First-principles data

formula, system, method, remark, result
N-terminated ε-TaN(10-11) with Br in place of one N atom 0.8 Å below the surface, Br relaxes off the site, rev-vdW-DF2, "metastable, as the impurity lies lower away from the site", vertical position of Br above the clean surface's outermost atoms 1.42 Å; deviation of the bromine atom from the regular lattice position 2.33 Å; Br–Ta nearest-neighbour distance 2.59 Å; Bader charge on Br -0.57 e; maximum displacement of the host atoms 0.15 Å
substitutional Br at a top-layer Si site of the Si/Ti-terminated TiSi(210) surface, "axes b < c < a, Br relaxes off the site", rev-vdW-DF2, -, vertical position of Br above the clean surface's outermost atoms 1.12 Å; deviation of the bromine atom from the regular lattice position 1.41 Å; Br–Ti nearest-neighbour distance 2.58 Å; Bader charge on Br -0.68 e; maximum displacement of the host atoms 0.14 Å
Br substituted for one Si atom in the top plane of the Si-terminated C49-TiSi2(021) surface, "axes a < c < b, Br relaxes off the site", rev-vdW-DF2, the real surface would probably be partly covered by its own adatoms, vertical position of Br above the clean surface's outermost atoms 1.01 Å; deviation of the bromine atom from the regular lattice position 1.79 Å; Br–Ti nearest-neighbour distance 2.64 Å; Bader charge on Br -0.59 e; maximum displacement of the host atoms 0.22 Å